First-principles data

At the transition-state theory on optB88-vdW//r2SCAN+rVV10 (no better than guessing on published processes) level, the initial uptake of MoCl5 after the inhibitor acetone (100 Pa; a layer with a one-molecule gap in each cell wherever it stays) on clean (110) surface of molybdenum in comparison with amorphous SiO2 bearing 4.1 OH per square nanometer (10 Pa precursor partial pressure) (remark: r2SCAN+rVV10 missed its lab check on sticking probabilities; first steps on ideal surfaces, not a film's selectivity; one patch of a glass that a learned potential made; the slab has a lower form; this approach missed its lab check on selectivity; uptake on Mo(110) is rough; uptake on SiO2 may be too low) shows a base-10 logarithm of the uptake rate on Mo(110) relative to SiO2 at 250 °C of 0.0, a base-10 logarithm of the uptake rate on Mo(110) relative to SiO2 at 400 °C of 0.4 and a base-10 logarithm of the uptake rate on Mo(110) relative to SiO2 at 550 °C of 1.0.
At the harmonic transition-state theory on RPBE//rev-vdW-DF2 level, CCC(C)CCHC(C)O* → CCC(C)CCHCO* + C* on Ru(10-11) shows a log10(k_1/s⁻¹), forward step, T = 200 °C of 3.7, a log10(k_1/s⁻¹), forward step, T = 300 °C of 5.4, a log10(k_1/s⁻¹), forward step, T = 400 °C of 6.6 and a log₁₀(k_−1/s⁻¹), reverse step, per site with θ = 1 for each reacting adsorbate, T = 300 °C of 4.0.
According to r2SCAN+rVV10//rev-vdW-DF2, the reaction MoH2(Cp)* → MoH2* + (Cp)* on Mo/N-terminated β-Mo2N(001) (remark: the same calculation in rev-vdW-DF2 missed its lab check; no saddle, and the path may rise further) has an E_a along the proposed path (from the adsorbed reactant) of 1.39 eV.
According to RPBE, Ru2Si (Pnma, no. 62) (remark: not checked against measurements) has a G/A (ballistic) across (001) of 0.535 ×10¹⁵ S/m², a G/A (ballistic) across (100) of 0.499 ×10¹⁵ S/m², a G/A (ballistic) across (010) of 0.736 ×10¹⁵ S/m², a G/A (ballistic) across (110) of 0.643 ×10¹⁵ S/m², a G/A (ballistic) across (101) of 0.541 ×10¹⁵ S/m² and a G/A (ballistic) across (011) of 0.680 ×10¹⁵ S/m².
According to r2SCAN+rVV10, the etch step (*O)2SiF2 + HF(g) + NH3(g) → (*O)SiF3 + *OH + NH3(g) (HF breaking the Si-O back bond, with NH3 as the proton's relay; once the site has reacted with 1 HF) on α-cristobalite SiO2(101) with 4.9 F per nm² (1.63 nm² cell) has a computed E_gap (thin slab, incl. surface states, before reaction) of 6.99 eV and a computed thin-slab band gap including surface states after the reaction step and removal of any gaseous product of 6.76 eV.
At the HSE06 on r2SCAN geometries level, an In atom (neighbours O at 2.10, 2.10, 2.10, 2.13 and 2.24 Å; nearest metal Zn at 3.10 Å; 4.71 Å from the defect) at an O vacancy (charge +1; the missing O was bonded to 2 In and 1 Ga; nearest metals Ga at 1.7 Å, In at 2.1 Å, In at 2.4 Å, Ga at 3.4 Å and Zn at 3.5 Å) in amorphous In-Ga-Zn oxide (In:Ga:Zn = 3:1:2) (remark: a learned potential made the glass; this form is never the stable one in HSE06) shows a N_s↑ − N_s↓ in the atom's PAW sphere of 0.004 electrons, a l = 1 projected spin population in the atom's PAW augmentation sphere of 0.004 electrons and a spin-up minus spin-down d occupation in the atom's PAW sphere of 0.001 electrons.
According to LAK on r2SCAN geometries, Ti-doped SnO2 (P42/mnm, 4.17% of Sn sites substituted, 1.1×10²¹ cm⁻³) (periodic dopants in charge state q = 0, undoped lattice parameters from r2SCAN, w/o SOC) (remark: not checked against measurements) has a zone-folding-corrected conduction-band group velocity relative to the undoped band's, at the Fermi level that one electron per dopant would give of 0.93, a spectral weight of the unfolded conduction band at the level corresponding to one electron per dopant of 93 %, a Ti character of the CB (at E_F for 1 e⁻ per dopant) of 1.7 % and a percentage contribution of the replaced atom to the undoped conduction band, at the level it would fill to if each dopant gave one electron of 2.3 %.
At the transition-state theory on rev-vdW-DF2//r2SCAN+rVV10 level, the reaction SiH2(g) + H* → SiH3* (insertion in a surface bond) at a surface Ga atom on H-covered (0001) surface of GaN (H coverage of 3/4 monolayer, surface supercell of 1.05 nm²) (remark: not checked against measurements) shows a lg(k/s⁻¹), adsorbed state → TS, at 700 °C of 10.3, a lg(k/s⁻¹), adsorbed state → TS, at 900 °C of 10.8 and a lg(k/s⁻¹), adsorbed state → TS, at 1100 °C of 11.1.
At the r2SCAN+rVV10 level, the reaction aniline → NHPh* + H* (by N-H scission) on amorphous MoO3, OH coverage 4.1 nm⁻² (native MoOx model) (slab cell with a surface area of 1.46 nm²) (remark: not checked against measurements; one patch of a glass that a learned potential made) shows an energy of the adsorbed products relative to the separated reactants of -0.55 eV.
At the ωB97X-D3(BJ) level, gaseous LuOCl (name: chlorooxolutetium) shows a harmonic vibrational frequency of mode 1 of 3 (ascending order) of 133 cm^-1, a harmonic vibrational frequency of mode 2 of 3 (ascending order) of 335 cm^-1 and a harmonic vibrational frequency of mode 3 of 3 (ascending order) of 867 cm^-1.
At the transition-state theory on optB88-vdW//r2SCAN+rVV10 level, MoCl5 adsorbed on a full inhibitor layer of bis(dimethylamino)dimethylsilane (bound by SiMe2(NMe2)2 → SiC4H12N* + C2H6N*; 1.1 per nm²), less one molecule per cell, on bare TiN(100) (1.78 nm² cell) (remark: not checked against measurements; with estimated vibrations) shows a molecular desorption activation energy from the local Arrhenius slope at 400 °C of 6.07 eV, a log10 k_des (k_des in s⁻¹) for desorption of the intact molecule at 250 °C of -39.2, a log10 k_des (k_des in s⁻¹) for desorption of the intact molecule at 400 °C of -26.2 and a log10 k_des (k_des in s⁻¹) for desorption of the intact molecule at 550 °C of -17.9.
At the r2SCAN-D4//ωB97X-D3(BJ) level, the loss of NH2 from TiF3(NH2) to give TiF3 in the gas phase (remark: not checked against measurements) shows a BDE at 0 K of 3.66 eV.
At the hybrid DFT (HSE06) level, As on O's site in HfZrO4 (P-1) (an ordered alloy, on the 2i site with 1 Hf + 2 Zr + 1 O neighbours at a mean 2.20 Å, with the pure elements as reservoirs) (remark: an unsure finite-size correction; not checked against measurements) shows a formation energy in the +5 charge state with the Fermi level at the valence band maximum of -4.22 eV.
According to DFT (r2SCAN), an O atom (neighbours In at 2.13 Å (which has 6 O), In at 2.15 Å (5 O), In at 2.18 Å (6 O), In at 2.43 Å (5 O); 3.04 Å from the defect) at an O vacancy (charge +2; the missing O was bonded to 3 In; nearest metals In at 2.1 Å, In at 2.5 Å, In at 3.3 Å, In at 3.4 Å and In at 3.5 Å) in amorphous form of In2O3 (remark: such values missed their lab check; a learned potential made the glass; includes a lasting rearrangement of the glass; the sign means little, as η is near 1) has a C_Q(¹⁷O) of -1.77 MHz and an electric field gradient asymmetry parameter of 0.98.
According to RPBE//rev-vdW-DF2, the dissociation of adsorbed CH3N(CH2)CH2CHN(C)CH3 into adsorbed CH3N(C)CHCH2N(CH2)CH2 and H on the Al/Co-terminated CoAl(110) surface (remark: not checked against measurements) has a reaction energy with each species adsorbed separately of -0.01 eV.
According to r2SCAN-D4//ωB97X-D3(BJ), the gas-phase dissociative ionization e⁻ + WO2Br2 → WO2Br⁺ + Br + 2 e⁻ (remark: not checked against measurements) has a thermochemical threshold E_th(0 K) of 13.38 eV.
According to HSE06 on r2SCAN geometries, a Ga atom (bonded to 4 O at 1.79 to 1.91 Å) in amorphous InGaZnO_x (In/Ga/Zn molar ratio 1/1/4) (defect-free quenched configuration #2) (remark: such values missed their lab check; a learned potential made the glass) has a ⁷¹Ga QCC (C_Q) of -18.7 MHz.
According to rev-vdW-DF2, C2H2 adsorbed on Si-terminated t-WSi2(112) (remark: this method missed its lab check) has an adsorption energy, with more negative values meaning stronger binding of -2.27 eV and a formation energy relative to CH4(g) and H2(g) of 2.23 eV.
At the ωB97M-V/C-PCM//B3LYP-D4 level, hydrolytic Si–N bond scission by H3O⁺ in aqueous acid for silicon oxynitride modeled as the Si(OSiH3)3-NHSiH3 cluster (plus 3 explicit H2O, etchant conc. 1 M, proceeding associatively) (remark: this method missed its lab check; the change with temperature is unreliable; ωB97M-V's Si-N barriers are far below those from measured etch rates) shows a base-10 logarithm of the per-bond Eyring rate in s⁻¹ at 80 °C and an etchant concentration of 1 mol L⁻¹ of 3.2 and a base-10 logarithm of the per-bond Eyring rate in s⁻¹ at 160 °C and an etchant concentration of 1 mol L⁻¹ of 3.1.
At the RPBE on r2SCAN geometries level, manganese substituting for titanium (Mn_Ti) in Si2Ti (Fddd, no. 70) (element-rich limits at μ_i = μ_i(pure element) or where a vacancy formation energy reaches zero, other compounds neglected) (remark: not checked against measurements) shows a heat of solution of bulk manganese at the Ti-rich limit of 1.08 eV and a heat of solution of bulk manganese at the Si-rich limit of -0.47 eV.
According to DFT-PBEsol, Ba2Bi (I4/mmm, no. 139) (cell and coordinates from the r²SCAN meta-GGA) (remark: without dispersion, so weakly bound layers or chains may lie too far apart) has a product of bulk resistivity and electron mean free path for current along a, with constant mean free path of 38.1 ×10⁻¹⁶ Ω m², a ρ₀λ product along c (constant mean free path approximation) of 210 ×10⁻¹⁶ Ω m² and a ρ·λ (constant-MFP model, with ρ taken as 3/Tr σ) of 52.3 ×10⁻¹⁶ Ω m².
According to rev-vdW-DF2, the band of the Si-H stretch of SiH bonded to three Si (one mode per cell) at the reacting site after the step SiH3* → SiH* + H2(g) (at two bonded surface atoms (Ge-SiH3 and Ge-H)) on otherwise H-terminated Si(110) (A_cell = 1.3 nm²) (remark: the product may have lower forms) has a mean bond distance of the stretching bonds of 1.505 Å.
At the rev-vdW-DF2 level, a single P_Si defect 2.5 Å beneath the Si-terminated t-MoSi2(112) surface shows a Δz of P from the topmost clean-surface atoms (positive outward) of -2.47 Å, a P displacement from the ideal lattice site of 0.04 Å, a shortest P–Mo distance of 2.55 Å, a shortest P–Si distance of 2.55 Å, a Bader net atomic charge Q(P) of -0.68 e and a Δr_max (host atoms) of 0.17 Å.
According to scalar-relativistic r2SCAN, a free pair of neutral gallium and cesium atoms (lowest-energy spin-unrestricted solution found) has a difference between the numbers of majority- and minority-spin electrons at 1.5 Å of 2, a difference between the numbers of majority- and minority-spin electrons at 1.6 Å of 2, a difference between the numbers of majority- and minority-spin electrons at 1.8 Å of 2, a difference between the numbers of majority- and minority-spin electrons at 2 Å of 2, a difference between the numbers of majority- and minority-spin electrons at 2.2 Å of 2 and a difference between the numbers of majority- and minority-spin electrons at 2.4 Å of 2.
At the DFT (r2SCAN) level, Zr on La's site in hexagonal La2O3 (P-3m1) (net spin 0 μB at charge +1 and 1 μB at charge 0, in a metastable form at charge +1) (remark: this method missed its lab check) shows an E(0/+1) - E_VBM of 4.00 eV and an E_CBM - E(0/+1) of 0.23 eV.
According to r2SCAN with HSE06 band edges, Pb on Mg's site in MgO (Fm-3m) (remark: such peaks were too low in GaN) has a luminescence peak if a centre of charge +1 captures an electron radiatively of 2.25 eV.
According to PBEsol (partly with r2SCAN force constants) + T-matrix and Boltzmann transport, lithium substituting for gallium (Li_Ga) in GaInO4Zn (R3m, no. 160) (ordered structure, -2 charge state, defect concentration 1×10²⁰ cm⁻³, 300 K, RTA, electron-phonon scattering neglected) (remark: the same calculation in r2SCAN missed its lab check on dopants that give free carriers; the defect's scattering is probably a little low; the real, disordered material conducts heat much less well) has a phonon frequency f_50 at 50% of the accumulated κ_ph of 1.5 THz and a cutoff phonon mean free path for 50% accumulation of κ_lat of 200 nm.
At the transition-state theory on r2SCAN+rVV10 (no better than guessing on published processes) level, the initial uptake of tetrakis(tert-butoxo)hafnium after the inhibitor bis(dimethylamino)dimethylsilane (100 Pa; a layer with a one-molecule gap in each cell wherever it stays) on clean (111) surface of copper in comparison with amorphous HfO2 bearing 6.7 OH per square nanometer (10 Pa precursor partial pressure) (remark: this method missed its lab check on sticking probabilities; first steps on ideal surfaces, not a film's selectivity; one patch of a glass that a learned potential made; the limits are for a further step that takes 1 s or no time; this approach missed its lab check on selectivity; uptake on HfO2 is rough) shows a lower bound on log10 of the ratio of uptake rates, Cu(111) to HfO2, at 350 °C of -1.2 and an upper limit of log10(R_Cu(111)/R_HfO2) for uptake at 350 °C of 2.5.
At the ωB97M-V//ωB97X-D3(BJ) level, the gas-phase electron-impact dissociative ionization e + CF3OCHF2 → CF3OCHF⁺ + F + 2e (parent molecule: difluoromethyl trifluoromethyl ether) shows a thermochemical threshold E_th(0 K) of 13.09 eV.
At the DFT (r2SCAN) level, a free-standing (010) slab, 0.67 nm thick, of NiSi (Pnma, no. 62) (slab of 4 atomic layers, ordered H adlayer (3.5 atoms/nm²) on the top surface) shows a H height above the topmost atom of the film of 1.35 Å and a minimum distance between adsorbed H and its nearest Si neighbor of 1.50 Å.
According to DFT (r2SCAN), a Zn atom (with a share of the trapped electrons; neighbours O at 1.99 and 2.01 Å; nearest metal Ga at 2.41 Å; 2.21 Å from the defect) at an O vacancy holding one H (charge -1; as H on metal; the missing O was bonded to 2 Ga and 2 Zn; nearest metals Zn at 1.9 Å, Ga at 2.1 Å, Ga at 2.1 Å, Zn at 2.2 Å and Zn at 3.2 Å) in a-GaZnO (Ga:Zn = 1:1) (remark: a learned potential made the glass; metals trap two of the electrons, and in HSE06 such forms are almost never as stable as charge +1) has an increase in s-electron count within the atomic sphere relative to the same atom without the defect of 0.17.
According to ωB97X-D3(BJ), gaseous GaH2F⁻ (doublet, anion of: fluorodihydridogallium) has an E_ZPE of 0.358 eV.